Crystal & Symmetry & Case & Method & Remark & Result \\
\hline
ordered Mg$_{0.75}$Hg$_{0.25}$Te (1 1 0) surface & #121 & against: water & band alignment in G0W0 (on r²SCAN's bands) & about 0.5 eV more on a face of like energy & ionisation energy by G0W0 6.84 eV; electron affinity by G0W0 4.03 eV; margin for making oxygen at pH 7 by G0W0 1.59 eV \\
Ba$_{24}$Sr$_{7}$SnO$_{32}$ & #160 & - & r²SCAN0 & - & formation energy -2.7 eV per atom \\
Hf$_{6}$CN$_{2}$ (10$\bar{1}$0) surface & #162 & - & DFT (r2SCAN) & - & work function 3.2 eV \\
ordered In$_{0.75}$Ga$_{0.25}$N & #8 & - & the study of doping limits (r²SCAN, against HSE06's band edges) & - & n-type doping limit below the conduction-band bottom -2.29 eV; p-type doping limit above the valence-band top 0.48 eV; higher doping limit 0.48 eV \\
ordered RuSe$_{0.5}$S$_{1.5}$ (0 0 1) surface & #4 & - & r²SCAN+rVV10 & - & semilocal electron affinity 4.70 eV; semilocal ionisation energy 5.37 eV \\
Sc$_{3}$SiSe$_{2}$ & #71 & - & DFT (r2SCAN) & - & density 4.33 g/cm³; energy above competing phases -1 meV/atom; cohesive energy 5.18 eV/atom; states at Fermi level 0.32 per eV per atom \\
Pd$_{4}$Se (2 1 0) surface & #114 & - & r²SCAN+rVV10 & - & work function 5.0 eV \\
PrNb2Ir2 & I4/mmm & compare: mixture & RPBE against the same mixture relaxed again & - & energy in RPBE above the mixture of its competing phases -39 meV per atom \\
Hf$_{2}$ZrN$_{4}$ & #122 & - & DFT (r2SCAN) & - & bulk modulus 209 GPa \\
Ni21In2P6 & Fm-3m & - & DFT (r2SCAN) & - & magnetic moment 0.0 μB per atom \\
Sc3IrO6 & R-3 & - & DFT (r2SCAN) & - & electron mass in the lightest direction 3.43 mₑ; electron mass in the heaviest direction 5.07 mₑ; electrons' distance to the next band at their edge 0.34 eV; electrons' least distance to the next band, among the states near their edge 0.00 eV; distance from the electrons' edge to the other spin's 0.00 eV; hole mass in the lightest direction 3.44 mₑ \\
Ba$_{2}$Ag$_{2}$Te$_{3}$ & #12 & - & SCAN & - & magnetic moment 0.0 μB per atom \\
L12 CrPt$_{3}$ & #221 & - & DFT (r2SCAN) & - & density 17.85 g/cm³; energy above competing phases -9 meV/atom; cohesive energy 5.47 eV/atom; states at Fermi level 1.25 per eV per atom \\
Sc2OsZn & Fm-3m & (331) surface & DFT (r2SCAN) & - & work function 3.6 eV \\
orthorhombic lutetium molybdate & - & vanadium-for-Lu substitution & derived from HSE06, and from the study of a defect (r²SCAN, against HSE06's band edges) & - & distance of V's acceptor level from the nearer band edge 1.24 eV \\
BaBi$_{2}$O$_{6}$ & #162 & - & r²SCANh & - & magnetic moment 0.0 μB per atom \\
Ba$_{3}$Ag$_{4}$Cd$_{4}$ & #71 & - & DFT (r2SCAN) & - & formation energy -0.3 eV per atom \\
Y$_{9}$In$_{3}$N$_{2}$ & #164 & - & DFT (r2SCAN) & the magnetic order is undecided & largest atomic moment 0.08 μB; magnetisation 0.06 T; size of the spin polarisation at Fermi level 30 % \\
La2ZrN3 & P-3m1 & - & DFT (r2SCAN) & - & shear modulus 94 GPa; Young's modulus 237 GPa \\
GdCoGa$_{2}$ (1 3 1) surface & #65 & - & RPBE & - & adsorption energy of CH3 by RPBE 0.49 eV \\
CaSbS2Br & C2/m & - & r²SCAN+rVV10 & - & volume 27 Å³ per atom \\
HgSbP & #156 & - & r²SCAN+D4 & - & magnetic moment 0.0 μB per atom \\
Bi$_{12}$Ta$_{3}$WO$_{28}$ & #1 & - & DFT (r2SCAN) & - & magnetic moment 0.0 μB per atom \\
LaSeF & P63/mmc & - & the study of doping limits (r²SCAN, against HSE06's band edges) & - & n-type doping limit below the conduction-band bottom -1.06 eV; p-type doping limit above the valence-band top 0.88 eV \\